amorphous In-Ga oxide (In:Ga = 3:1), In atom (bonded to 5 O; 2.98 Å from the defect) at interstitial H (charge +1; as a hydroxyl; nearest metals Ga at 2.2 Å, In at 2.6 Å, In at 3.0 Å, Ga at 3.1 Å and In at 3.2 Å); LAK on r²SCAN geometries (remark: such values missed their lab check, which had only other elements; a learned potential made the glass); C_Q (e²qQ/h) of ¹¹⁵In 187 MHz